First-principles data

[DFT (r2SCAN)] Li2CoRhS4 in P-3m1: formation energy from the elements = -0.92 eV per atom